With r2SCAN meta-GGA, we obtain for a mercury-on-gallium substitution (HgGa) in GaAl<sub>3</sub>Sb<sub>3</sub>As (No. 160) (1/4 substitution) (remark: doubtful) a substitutional energy of 1.17 eV.
With r2SCAN+D3(BJ), we obtain for a niobium-on-mercury substitution (NbHg) in cinnabar-type HgSe (1/12 substitution) (remark: doubtful: the moment doesn't fit the electron count, so bands are partly filled on this k-mesh) a calculated highest occupied to lowest unoccupied eigenvalue gap of 0.000 eV.
Calculations on an InAgAu(110) slab (No. 107) (10.1 Å thick) with HISS+SOC yield a work function φ of 4.56 eV.
With DFT (PBEsol), we obtain for Pb<sub>2</sub>SrTeSe<sub>2</sub> (No. 44) a reciprocal of the direction-averaged inverse hole effective mass of 0.161 m_0, a modulus of rigidity (Hill average) of 22.38 GPa, a Hill-averaged Young's modulus of 57.96 GPa, a highest zone-center phonon frequency of the computed cell of 141.2 cm⁻¹, a SrPb<sub>2</sub>Te<sub>3</sub>–SrPb<sub>2</sub>Se<sub>3</sub> mixing energy (Immm endmembers as reference) of 13.96 meV per atom and a Poisson's ratio (Hill) of 0.295.
With HSE06 hybrid DFT, we obtain for Te substituting for Se (6-fold site) in Sc6ZrSe8 (I4/mmm) (1 in 16) an electronic DOS in a window of about ±0.4 eV centered on the Fermi energy of 0.429 states/eV per atom.
With r2SCAN meta-GGA, we obtain for the (110) surface of ZrV2Ru3 (P4/mmm) (4.2 Å film) a nearest-neighbor distance averaged over all atoms of 2.496 angstrom, a geometric slab thickness excluding atomic radii of 2.435 angstrom and a shortest interatomic distance of 2.399 angstrom.
Calculations on a Ge<sub>3</sub>Si(100) slab (No. 11) (H-terminated 13.7 Å slab) with DFT (PBEsol) yield a surface energy referenced to the bulk and molecular H<sub>2</sub> of 0.302 J/m2.
Calculations on a pyrite-type GeN<sub>2</sub>(001) slab (No. 205) (7.0 Å thick) with N12 yield a surface energy σ of 1.67 J/m2.